Simulation summary

* Si4WZr in F222, #22, at the lattice parameters of TiWSi4: DFT (LDA) electronic DOS in a window of about ±0.2 eV centered on the Fermi energy 0.293 states/eV per atom
* SrNbO2Te in P4/mmm: DFT (LDA) electronic DOS in a window of about ±0.2 eV centered on the Fermi energy 0.404 states/eV per atom, arithmetic mean of the Voigt and Reuss shear moduli 44.37 GPa, polycrystalline Young's modulus (Hill) 117.6 GPa, elastic tensor component C11 270.2 GPa, elastic tensor component C12 131.2 GPa, elastic tensor component C13 24.47 GPa
* Au3Co2 in R-3m, #166: DFT-PBEsol electronic DOS in a window of about ±0.2 eV centered on the Fermi energy 1.167 states/eV per atom, spin polarisation in the vicinity of the Fermi level -75.11 %, maximum spin magnetic moment on a single atom 1.850 Bohr magnetons
* 1T-platinum diselenide, -2% [1-100] uniaxial strain: LDA (VWN) electronic DOS in a window of about ±0.2 eV centered on the Fermi energy 0.253 states/eV per atom